{"formula": "Rb3B2C6", "sg": "R-3m", "case": "(0001) facet, different surface termination", "xc": "r2SCAN+rVV10", "E_vac − EF [eV]": 1.91}